First-principles data

LDA on r²SCAN+rVV10 geometries run on substrate-free Hf0.5Zr0.5O2 film 5 cation layers thick, cut parallel to the (100) plane of the tetragonal P42/nmc crystal, clean slab, Hf and Zr on alternating planes, indexed to a 3.6 × 3.6 × 5.2 Å bulk cell (remark: not checked against measurements; it may have no barrier to the lower form; only metastable) finished: γ_surf (mean of both faces) = 1.78 J/m^2, energy with respect to the bulk monoclinic (P21/c) phase = 907.0 meV per cation, abs(E_vac(top face) − E_vac(bottom face)) = 0.00 eV
LDA on r²SCAN+rVV10 geometries run on substrate-free HfO2 film 6 cation layers thick, cut parallel to the (001) plane of the tetragonal P42/nmc crystal, clean surfaces, biaxial strain ε = -1.5%, indices of the 3.6 × 3.6 × 5.2 Å bulk cell (remark: not checked against measurements; it may have no barrier to the lower form; only metastable) finished: γ_surf (mean of both faces, relative to the equally strained crystal) = 1.73 J/m^2, energy with respect to strain-free monoclinic bulk (P21/c) = 560.7 meV per cation, abs(E_vac(top face) − E_vac(bottom face)) = 0.00 eV
r²SCAN+rVV10 run on free-standing (11-20)-cut membrane of corundum-structured Al2O3 (R-3c) comprising 6 cationic layers, orientation given for a 4.8 × 4.8 × 13.0 Å bulk cell, 1 × 2 nitrogen atoms replacing 1 × 3 oxygen atoms per 36 Å² cell on each face (remark: not checked against measurements) finished: γ_surf (mean of both faces, relative to the crystal and free NH3 and H2O at 0 K) = 4.89 J/m^2, E_rel (ref. bulk α corundum R-3c + free NH3 + free H2O, T = 0 K) = 903.9 meV per cation, substitution energy relative to the bare film per 3 O replaced with 2 N, with NH3 as reactant and H2O as product (negative if favourable) = 5.227 eV, abs(E_vac(top face) − E_vac(bottom face)) = 0.00 eV, ionisation potential shift relative to the clean slab (measured from the bulk valence band maximum, averaged over the two faces) = -1.19 eV
r²SCAN+rVV10 on rescaled PBEsol geometries run on nickel (Fm-3m), (7 -1 1)-oriented surface, unreconstructed (100) vicinal (remark: not checked against measurements) finished: γ_surf = 2.93 J/m^2
r²SCAN+rVV10 on rescaled PBEsol geometries run on WSi2, (4 3 -1) surface, C11b structure, unreconstructed, vicinal to (110), third lowest-energy edge termination in PBEsol at midway chemical potentials, whose least coordinated atom is W with 5 neighbours, with 1 fewer Si atom per period than the crystal and its terraces would have (remark: not checked against measurements) finished: γ_surf (chemical potentials midway between the pure elements' limits) = 3.16 J/m^2
LDA on r²SCAN+rVV10 geometries run on a free-standing (201) film of 12 cation layers cut from antipolar orthorhombic (Pbca) ZrO2, indexed on a 10.1 × 5.3 × 5.1 Å cell, bare (remark: not checked against measurements) finished: γ_surf (mean of both faces) = 1.69 J/m^2, energy with respect to the bulk monoclinic (P21/c) phase = 356.8 meV per cation, bulk energy of the parent phase with respect to monoclinic P21/c bulk = 26.4 meV per cation, abs(E_vac(top face) − E_vac(bottom face)) = 0.00 eV
r²SCAN+rVV10 run on a free-standing (110) film of 10 cation layers cut from rock salt (Fm-3m) AlN, 2×2 cell, with 2 HF taken up on each face per 46 Å² cell (remark: not checked against measurements) finished: γ_surf (mean of both faces, relative to the crystal and free HF at 0 K) = 0.82 J/m^2, E_rel (refs. bulk P63mc WZ and free HF, 0 K) = 407.1 meV per cation, energy of the crystal that it was cut from relative to the bulk wurtzite (P63mc) phase = 289.1 meV per cation, integral adsorption energy per HF, starting from the uncovered film (negative for exothermic uptake) = -4.291 eV
r²SCAN on r²SCAN+rVV10 geometries run on (110) slab in vacuum with 4 cation layers cleaved from bulk α-PbO2-type TiO2 (space group Pbcn), Miller indices referred to a 4.5 × 5.5 × 4.9 Å cell, 2 H2O adsorbed per 35 Å² surface cell on each side (remark: the same calculation in r2SCAN+rVV10 missed its lab check) finished: γ_surf (mean of both faces, relative to the crystal and free H2O at 0 K) = -0.15 J/m^2, integral adsorption energy per H2O, starting from the uncovered film (negative for exothermic uptake) = -1.430 eV